First-principles data

- wurtzite AlN (space group P63mc), Zn on Al's site next to Zn on Al's site, charge +1, spin 3/2, about Cs symmetry, nucleus: Al with 4 N at 1.88 to 1.89 Å, 3.73 Å from the atom with the most spin, mean of 2 alike: DFT-HSE06 (remark: rough, as it's sensitive to the k-mesh; the isotropic part lacks core polarization) smallest-magnitude principal value of the ²⁷Al hyperfine tensor -5.26 MHz, intermediate-magnitude principal component of A(²⁷Al) -7.14 MHz, ²⁷Al principal hyperfine constant Aii (largest in magnitude) -7.25 MHz
- α-Al2O3 (space group R-3c), Ca on Al's site, charge +1, spin 1, about C1 symmetry, nucleus: Al with 6 O at 1.80 to 2.05 Å, 2.0 Å from the atom with the most spin, mean of 2 alike: DFT-HSE06 (remark: the isotropic part lacks core polarization) smallest-magnitude principal value of the ²⁷Al hyperfine tensor -7.00 MHz, intermediate-magnitude principal component of A(²⁷Al) -7.37 MHz, ²⁷Al principal hyperfine constant Aii (largest in magnitude) -8.11 MHz